crystal, symmetry, case, theory, remark, result
wurtzite AlN, P63mc, "Be on Al's site next to Be on Al's site, in its lowest form at each charge", DD-r²SCAN, the pair may not be bound; not checked against measurements, "relaxation volume (charge -2, Fermi level at the valence band top) -6.9 Å³; relaxation volume (charge -2, Fermi level at the conduction band bottom) -20.9 Å³; slope of the formation energy with tensile biaxial strain in the (001) plane (charge -2, Fermi level at the valence band top) -81 meV/%; slope of the formation energy with tensile strain under uniaxial stress along [100] (charge -2, Fermi level at the valence band top, minimum over orientations) -34 meV/%; slope of the formation energy with tensile strain under uniaxial stress along [100] (charge -2, Fermi level at the valence band top, maximum over orientations) -26 meV/%"
amorphous HfO₂ surface carrying 6.7 × 10¹⁴ OH/cm², -, "band of the Hf-O stretch of OH bonded to two Hf (the higher in wavenumber of 2 such; 2 modes per cell) at the reacting site after the step O-HfCl3* + H2O → O-HfCl2(OH)* + HCl (earlier: HfCl4 binds at O-H and loses Cl as HCl), 1.2 nm² per periodic cell", GGA-PBEsol, "not checked against measurements; one small patch, and a learned potential made the glass; the product may have lower forms; less sure, as it couples to atoms that were held; rough, from few k-points", "infrared intensity (per cell, summed over both in-plane directions) 180 km/mol"
decomposition of chemisorbed or physisorbed RuH₂ to surface-bound RuH and H on Al/Ru-terminated RuAl(110), -, -, harmonic transition-state theory on RPBE//rev-vdW-DF2, -, "log10 of the forward rate constant in s⁻¹ (200 °C) 11.6; log10 of the forward rate constant in s⁻¹ (300 °C) 11.9; log10 of the forward rate constant in s⁻¹ (400 °C) 12.1; log10 of the backward rate constant in s⁻¹ (300 °C, per site at unit coverages) 9.5"
2H-WS₂, "P6₃/mmc, no. 194", "complex of substitutional N on the S site and the H interstitial, 2H polytype, at the measured lattice, charge 0, C3v symmetry, local vibrational mode: the 4th highest of 4, 2-fold degenerate", r²SCAN, -, share of the mode's kinetic energy (on the defect's N) 0.84; share of the mode's kinetic energy (on the defect's H) 0.11
interstitial O near the interface of amorphous HfO2 on amorphous SiO2, -, "5.3 Å into the amorphous HfO2 from interface 1, bonded to 2 O at charge +2, bonded to 3 Hf at charge -2", TASK, one site in one model; the defect moves or rebonds away from this site; not converged with the cell's size; the same calculation in HSE06 missed its lab check, transition level above valence band of amorphous HfO2 (0/-2) 1.05 eV
"α-Ga₂O₃ (R-3c) with 1.56 % of the Ga atoms substituted by Ti, i.e. 6.5×10²⁰ Ti per cm³", -, "neutral dopants repeated periodically, r2SCAN lattice constants of the undoped host, site symmetry 1, SOC neglected", LAK on r²SCAN geometries, "not checked against measurements; another form is close in energy, and other methods may prefer it", "dopant scattering potential for electrons (rms matrix element times cell volume, between states 0.59 Å⁻¹ apart and 1.04 eV from the band edge) 44 eV Å³"
TiSi₂, "Cmcm, no. 63", "B interstitial, in 1 bar B₂H₆ + 1 bar H₂, provided no compound precipitates", r²SCAN, not checked against measurements, log10 of the solubility in B atoms per host atom (100 °C) -25.8; log10 of the solubility in B atoms per host atom (400 °C) -12.3; log10 of the solubility in B atoms per host atom (800 °C) -5.9
InGaZnO₄, "P2/m, no. 10", "complex of substitutional Li on the Zn site and substitutional Si on the Ga site, ordered cations, spin moment of 1 μB in the +1 charge state and 0 μB in the 0 charge state", HSE, -, mass-weighted displacement ΔQ between the charge states (+1/0) 4.18 amu^½ Å; largest displacement of an atom between the charge states (+1/0) 0.33 Å
ordered Hf₀.₅Zr₀.₅O₂, "Pc, no. 7", "complex of substitutional La on the Hf site and substitutional Si on the Hf site, polar orthorhombic phase, Hf and Zr in alternate (001) planes, charge 0, spin 1/2, about C1 symmetry, nucleus: O with 1 Si at 1.69 Å, 1 Zr at 2.26 Å and 1 La at 2.61 Å, 2.09 Å from the atom with the most spin", r²SCAN on HSE06 geometries, "a lower, rearranged state exists", quadrupole coupling eQVzz/h of ¹⁷O 6.02 MHz; net spin on the atom (in its Voronoi cell) 0.311 electrons
a free-standing (101) film of 6 cation layers cut from tetragonal (P42/nmc) ZrO2, -, "indexed on a 3.6 × 3.6 × 5.2 Å cell, bare, doped with 1 Nb for Zr and 1 N for O per 45 Å² cell, dopants in the outermost cation layer", r²SCAN+rVV10, not checked against measurements, mean change on doping in the bond vectors of cation layer 1 (counted from the face near the dopants) 0.22 Å; mean change on doping in the bond vectors of cation layer 2 (counted from the face near the dopants) 0.13 Å; mean change on doping in the bond vectors of cation layer 3 (counted from the face near the dopants) 0.03 Å; mean change on doping in the bond vectors of cation layer 4 (counted from the face near the dopants) 0.01 Å; mean change on doping in the bond vectors of cation layer 5 (counted from the face near the dopants) 0.01 Å; mean change on doping in the bond vectors of cation layer 6 (counted from the face near the dopants) 0.02 Å
monoclinic ZrO₂, "P2₁/c, no. 14", "complex of substitutional Mg on the Zr site and substitutional Sc on the Zr site, charge -1, atom: O with 1 O at 1.49 Å, 1 Mg at 2.05 Å and 1 Zr at 2.23 Å, 2.0 Å from the defect", r²SCAN, -, Bader charge of O (ground state) -0.74 e; change in the Bader charge of O (from the perfect crystal) 0.56 e
amorphous oxide of In and Ga in the atomic ratio 1:2, -, "O atom (bonded to 2 In and 1 Ga; 2.89 Å from the defect) at an O vacancy holding two H (charge +2; as one H on metal and a hydroxyl; the missing O was bonded to 3 Ga; nearest metals Ga at 1.8 Å, Ga at 2.3 Å, Ga at 2.7 Å, Ga at 3.0 Å and Ga at 3.0 Å)", r²SCAN, "such values missed their lab check; a learned potential made the glass; the sign means little, as η is near 1", quadrupole coupling C_Q of ¹⁷O 4.56 MHz; field-gradient asymmetry η 0.93
O₃(ad) → O₂(ad) + O(ad) on Cp/Rh(211) (Cp precoverage 1.7 × 10¹⁴ cm⁻²), -, slab cell with a surface area of 1.78 nm², RPBE//rev-vdW-DF2, the search may have missed a lower arrangement of the layer; no saddle was found on the path, energy of the proposed path's top relative to the gas-phase reactant -2.54 eV
SiC, P63mc, "cleavage on the (0001) plane, wurtzite structure, cut between atomic planes 1.90 Å apart, with Si outermost on one side and C on the other", r²SCAN, -, traction (at a rigid opening of 0.15 Å) 35.0 GPa; traction (at a rigid opening of 0.3 Å) 51.2 GPa; traction (at a rigid opening of 0.45 Å) 57.0 GPa; traction (at a rigid opening of 0.53 Å) 57.6 GPa; traction (at a rigid opening of 0.6 Å) 57.2 GPa; traction (at a rigid opening of 0.8 Å) 53.3 GPa
"ZrO₂:Nd (Pca2₁, 6.25% cation-site substitution, 1.56% of O sites vacant for charge balance)", -, "(001) film with ε_xx = ε_yy = +2% in the film plane, one Zr₃₀Nd₂O₆₃ SQS supercell, homogeneous reversal via space group Pbcm, O atoms traversing the cation planes", r²SCAN+rVV10, -, mean travel of the anions relative to the cations 0.749 Å; effective charge of an anion over its travel -2.07 e
cubic GaAs, -, "complex of an As-on-Ga antisite and a Ga-on-As antisite, charge -1, spin 1/2, about C3v symmetry, nucleus: Ga with 3 Ga at 2.39 Å and 1 As at 2.49 Å, part of the defect, 4.03 Å from the atom with the most spin", HSE, this charge is never the stable one; the isotropic part lacks core polarization, isotropic ⁶⁹Ga hyperfine coupling a -20.4 MHz; axial ⁶⁹Ga hyperfine coupling b (A∥ = a + 2b) 9.38 MHz
Ti₂AlN, "P6₃/mmc, no. 194", "In diffusion by exchange with a vacancy, replacing aluminum, with an aluminum-site vacancy as its partner", PBEsol on r²SCAN geometries, not checked against measurements; activation energies built on it missed their lab check, migration barrier (within the (001) plane) 0.75 eV; top of the highest hop in which the guest moves (above the lowest guest-vacancy pair) 0.66 eV
2H-MoSe₂ (space group P63/mmc) with Cl replacing 1.56% of the Se atoms (5.0×10²⁰ cm⁻³), -, "bulk layered material, dopants in the neutral charge state, periodically repeated, pristine-host r2SCAN+rVV10 cell, 3m point symmetry at the dopant site, without SOC", TASK on r²SCAN+rVV10 geometries, "not checked against measurements; another form is close in energy, and other methods may prefer it; its carriers are neither clearly free nor bound; the conduction band edge is ill-defined", shift on doping of the fourth-lowest level into which the conduction band edge splits (majority spin) 0.069 eV; spectral weight of the fourth-lowest level into which the conduction band edge splits (majority spin) 12 %
single interstitial Ir atom in a-SiOCN:H with 11% H, -, "q = +3, average of the lowest-energy sites of the cells", r²SCAN, this method missed its lab check; the glass is a bond-switching model; charge or spin leaves the guest in some cells, distance from Ir to its nearest atom 1.99 Å
interstitial N at the coincidence interface of Si-terminated NiSi2(111) with N-terminated TiN(111), -, "1 solute per 0.88 nm², 7:12 surface unit cell match, twist angle 10.9°, TiN strain -2.8% and -2.8%", r²SCAN, "not checked against measurements; an idealized interface, with no sites tried inside the TiN; the fracture surfaces are metastable; the conductor would break within itself first", free-surface segregation energy from an interstitial site in bulk NiSi2 (negative if bound) (solute on the TiN fracture surface) -1.16 eV
gaseous Te(NH2)(NHtBu), -, name: amido(tert-butylamido)tellurium, r²SCAN-D4//ωB97X-D3(BJ), not checked against measurements, vertical ionization energy 7.82 eV; adiabatic electron affinity 0.50 eV; anion vertical detachment energy 1.51 eV
encounter complex for gas-phase conversion of Nb(CH₃)₃F₂ and Al(CH₃)₃ into Nb(CH₃)₄F and Al(CH₃)₂F by ligand exchange, -, 2S+1 = 1, r²SCAN-D4//ωB97X-D3(BJ), not checked against measurements, enthalpy at 298 K relative to the separated reactants -58.9 kJ/mol
gaseous LaCl3(NHMe2), -, name: trichloro(dimethylamine)lanthanum, G0W0@ωB97X-D3(BJ)//ωB97X-D3(BJ), not checked against measurements, "binding energy of occupied level 7 (counted from the highest, with levels of like energy grouped) 14.7 eV; binding energy of occupied level 8 (counted from the highest, with levels of like energy grouped) 15.4 eV; binding energy of occupied level 9 (counted from the highest, with levels of like energy grouped) 16.7 eV; binding energy of occupied level 10 (counted from the highest, with levels of like energy grouped) 17.1 eV; binding energy of occupied level 11 (counted from the highest, with levels of like energy grouped) 18.4 eV; binding energy of occupied level 12 (counted from the highest, with levels of like energy grouped) 22.5 eV"
reaction Ir(cod)(Cp)* → Ir(cyclo[CCHCHCHCH])(cod)* + H* on Ir(111) precovered with 5.6 CO per nm², -, "1.61 nm² cell, cod: 1,5-cyclooctadiene", harmonic transition-state theory on rev-vdW-DF2, "this method missed its lab check on clean surfaces' barriers; the barrier may be too low, as DFT didn't follow the whole path; any barrier to entering the layer is left out; may be too fast, as any rise to the separated fragments isn't counted", "log10 of the reaction probability per collision from the gas (300 °C, if the layer doesn't block it) 0.0"
As₂Se₃ (amorphous), -, "reaction As-As + HCl → As-Cl + H-As of one molecule with one As-As bond, lowest identified by screening such bonds", rev-vdW-DF2 on r²SCAN+rVV10 geometries, the same calculation in r2SCAN+rVV10 missed its lab check on reaction energies; a learned potential made the glass, "reaction energy (from the free gas and the empty glass, negative if favourable) -0.16 eV"
Si₂N₂O, "Cmc2₁, no. 36", "O-on-N antisite, spin-polarized, total moment 1 μB at charge state 0 and 0 μB at charge state -1, not the lowest-energy structure but a metastable one at charge state -1", HISS, one charge is never the lowest (negative U); such values missed their lab check, vertical emission energy if radiative (electron capture at charge 0) 0.71 eV; vertical photoionization energy (electron release from charge -1) 3.82 eV; vertical emission energy if radiative (hole capture at charge -1) 3.61 eV; vertical photoionization energy (hole release from charge 0) 6.72 eV
hexagonal La₂O₃, "P3̄m1, no. 164", "substitutional C on the La site, spin-polarized, total moment 0 μB at charge state -1 and 1 μB at charge state -2, not the lowest-energy structure but a metastable one at charge state -1", HISS, it has rearranged away from the named sites; one charge is never the lowest (negative U); the same atoms are lower as another defect; such values missed their lab check, vertical photoionization energy (electron release from charge -2) 2.40 eV
W, "Im3̄m, no. 229", "indium as a solute on the (110) face, on unreconstructed stepped (5 4 1̄) with 11.6 Å terraces and step edges parallel to [11̄1], one In every 8.2 Å along the step direction", GGA-PBEsol, the same calculation in r2SCAN+rVV10 missed its lab check, "binding energy to the step (from its best terrace site to its best step site, positive if it gathers at steps) 0.36 eV; change in the step energy per length (on moving the In from the terrace to the step) -44 meV/Å; log10 of the ratio of its best step site's occupancy to its best terrace site's (dilute Boltzmann estimate at 25 °C) 6.1; log10 of the ratio of its best step site's occupancy to its best terrace site's (dilute Boltzmann estimate at 200 °C) 3.9; log10 of the ratio of its best step site's occupancy to its best terrace site's (dilute Boltzmann estimate at 400 °C) 2.7"
"α-cristobalite SiO2(101) with 4.9 F per nm², then modified (O replaced by 2 F: 3.7 per nm²)", -, "recoil ejection of SiF3 from the surface, kick along the outward normal to the group SiF3 as a whole, which has 1 Si-O bond to the surface and whose Si lies 1.02 Å below the highest atom, 1.63 nm² cell at 0 K, one trajectory after a recoil of 10.96 eV, the departing fragment being the kicked atoms with any ligands that hung on them, less any that have broken away", r²SCAN molecular dynamics, -, greatest force pulling the departing fragment back 6.23 eV/Å; rise of the departing fragment at the greatest force 1.43 Å
interstitial H at the Σ3 (111)[1-10] symmetric tilt grain boundary in diamond-cubic Si, -, "most stable site, charge +1, one solute atom per 1.16 nm²", r²SCAN, no finite-size charge correction, shortest H-Si distance from the solute 1.59 Å; Bader charge of the H solute -0.76 e; Hirshfeld magnetic moment of the H solute 0.00 μB; Voronoi volume of the H solute 18.8 Å³
SnO₂ (amorphous), -, "reaction Sn-O + CH3OH → Sn-OCH3 + H-O of one molecule with one Sn-O bond, local geometry of one site picked for a low-energy final state: 2.09 Å bond from the attacked Sn (6 O ligands) to the leaving O (bound to 3 Sn, angles to the bond 106° and 124°)", r²SCAN+rVV10, "barely checked against measurements; a learned potential made the glass; other bonds change too; probably about 0.2 eV too low, to judge by coupled cluster on molecules; the search is unsure in glasses with a metal; includes the molecule's move from another atom, where it may react more easily; a higher saddle may lie on the way", activation barrier (from the molecule's lowest state beside the bond) 1.13 eV
α-BeO, -, substitutional Gd on the Be site, DD-RSH-CAM, an unsure finite-size correction; the host's gap may be too wide; this method missed its lab check; 4f levels left out, transition level above valence band (-3/-5) 10.98 eV; transition level below conduction band (-3/-5) 0.69 eV